Calculated properties

Q: What does DD-r2SCAN give for an arsenic-for-oxygen substitution (As_O) in baddeleyite-type HfO2 (on O bonded to 3 Hf at 2.08 Å on average, magnetization 0 μB per cell at charge +7 and 1 μB per cell at charge +6) (remark: it has rearranged away from the named sites; one charge is never the lowest (negative U); an unsure charge correction; one vibration describes it poorly; such values missed their lab check)?
A: The Huang–Rhys S of the final charge state +7 after a vertical transition at the geometry of charge state +6 is 72, the effective phonon energy ħΩ in charge state +7, along the +7/+6 configuration coordinate is 30 meV, the Huang–Rhys S of the final charge state +6 after a vertical transition at the geometry of charge state +7 is 89 and the effective phonon energy ħΩ in charge state +6, along the +7/+6 configuration coordinate is 25 meV.

Q: What does HISS give for silver at an interstitial site (Ag_i) in β-Si3N4 (net spin moment: 0 μB for charge -1, 1 μB for charge -2) (remark: one charge is never the lowest (negative U); one vibration describes it poorly; from an extrapolated curve; such values missed their lab check)?
A: The Huang–Rhys S of the final charge state -2 after a vertical transition at the geometry of charge state -1 is 55.

Task: estimate the r2SCAN meta-GGA result for the vacancy-sulfur pair (V_O–S_O) in alpha-quartz SiO2 (P3221, #154) (μ_tot(q = -1) = 1 μB, μ_tot(q = -2) = 0 μB, q = -1 in a metastable atomic configuration) (remark: the same atoms are lower as another defect; it has rearranged away from the named sites; one vibration describes it poorly; such values missed their lab check).
Answer: Huang–Rhys S of the final charge state -1 after a vertical transition at the geometry of charge state -2 110, effective phonon energy ħΩ in charge state -1, along the -1/-2 configuration coordinate 23 meV, effective phonon energy ħΩ in charge state -2, along the -1/-2 configuration coordinate 25 meV and free-to-bound emission linewidth at 0 K (hole capture in charge state -2) 0.54 eV

Task: estimate the HISS result for the chlorine-antimony pair (Cl_i–Sb_Si) in diamond cubic Si (Fd-3m, #227) (μ_tot(q = +1) = 1 μB, μ_tot(q = 0) = 0 μB, q = +1 in a metastable atomic configuration) (remark: it has rearranged away from the named sites; one charge is never the lowest (negative U); the pair isn't bound at some charges; one vibration describes it poorly; such values missed their lab check).
Answer: Huang–Rhys S of the final charge state +1 after a vertical transition at the geometry of charge state 0 13, effective phonon energy ħΩ in charge state +1, along the +1/0 configuration coordinate 14 meV, Huang–Rhys S of the final charge state 0 after a vertical transition at the geometry of charge state +1 14, effective phonon energy ħΩ in charge state 0, along the +1/0 configuration coordinate 14 meV, spectral width of the emission at T = 0 K (e⁻ capture, initial q = +1) 0.04 eV and free-to-bound emission linewidth at 0 K (hole capture in charge state 0) 0.04 eV